DFT results

| Compound | System | Functional | Remark | ΔE‡ for 10 Å migration from the lowest-energy site [eV] |
|---|---|---|---|---|
| Mo interstitial in a-GeS2 | charge +1, mean over cells | DD-PBE0 on r2SCAN geometries | not checked against measurements; a learned potential made the glass; the guest binds to a flaw of the glass in some cells; a lower path may be missing | 2.72 |
| an extra Ni atom in amorphous ZnSnO3 | charge +2, mean over cells | DD-PBE0 on r2SCAN geometries | not checked against measurements; a learned potential made the glass; a lower path may be missing | 2.03 |
| extra Rh atom in amorphous sp²-bonded BN | charge 0, mean over cells | PBEsol on r2SCAN geometries | not checked against measurements; the glass is a bond-switching model; the guest binds to a flaw of the glass in some cells; may be too low, as a lower state was found | 1.44 |
| W interstitial in a-Si3N4 | charge 0, mean over cells | r2SCAN meta-GGA | not checked against measurements; a learned potential made the glass; the guest binds to a flaw of the glass in some cells; a saddle is unconfirmed; a lower path may be missing; the glass settles at the lowest site, which raises the barrier | 5.13 |
| Rh interstitial in a-As2Se3 | charge +1, mean over cells | DD-PBE0 on r2SCAN geometries | the same calculation in r2SCAN missed its lab check; a learned potential made the glass; the guest binds to a flaw of the glass in some cells; a lower path may be missing | 1.75 |
| Ni interstitial in a-HfAl2O5 | charge 0, mean over cells | DD-PBE0 on r2SCAN geometries | not checked against measurements; a learned potential made the glass; an electronic state is unsure | 1.91 |
| an extra Be atom in hydrogenated amorphous silicon nitride (SiN:H) with 20% H | charge 0, mean over cells | r2SCAN meta-GGA | not checked against measurements; the glass is a bond-switching model; a lower path may be missing; may be too low, as a lower state was found; the guest binds to a flaw of the glass in some cells | 2.98 |
| an extra Bi atom in hydrogenated amorphous silicon nitride (SiN:H) with 20% H | charge 0, mean over cells | HSE06 on r2SCAN geometries | not checked against measurements; the glass is a bond-switching model; a lower path may be missing; charge or spin leaves the guest in some cells; an electronic state is unsure | 4.26 |
| an extra Sn atom in amorphous Ta3N5 | charge +4, mean over cells | DD-PBE0 on r2SCAN geometries | not checked against measurements; a learned potential made the glass | 5.20 |
| Rh interstitial in a-GeSe | charge 0, mean over cells | r2SCAN+rVV10 on r2SCAN geometries | not checked against measurements; a learned potential made the glass; charge or spin leaves the guest in some cells | 1.98 |
| interstitial Ca in amorphous SiOCN containing 11% H | charge 0, mean over cells | r2SCAN meta-GGA | not checked against measurements; the glass is a bond-switching model | 2.24 |
| one Ge interstitial in hydrogenated amorphous silicon carbide, a-SiC:H, at 42% H | charge 0, mean over cells | DD-PBE0 on r2SCAN geometries | not checked against measurements; the glass is a bond-switching model; an electronic state is unsure | 3.44 |
| an extra Sn atom in hydrogenated amorphous silicon carbonitride (SiCN:H) with 21% H | charge 0, mean over cells | r2SCAN meta-GGA | not checked against measurements; the glass is a bond-switching model; the guest binds to a flaw of the glass in some cells; a lower path may be missing; the glass settles at the lowest site, which raises the barrier | 3.38 |
| Ru interstitial in a-CaMgSi2O6 | charge +2, mean over cells | HSE06 on r2SCAN geometries | not checked against measurements; a learned potential made the glass; a lower path may be missing | 2.67 |
| isolated Ga atom dissolved in a-SiOₓ of composition x = 1.75 | charge +1, mean over cells | r2SCAN meta-GGA | not checked against measurements; the glass is a bond-switching model | 0.62 |
| one Mn interstitial in carbon-doped oxide (SiCOH) with one in four bridges being CH2 | charge +1, mean over cells | PBEsol on r2SCAN geometries | not checked against measurements; the glass is a bond-switching model; an electronic state is unsure; a lower path may be missing | 0.79 |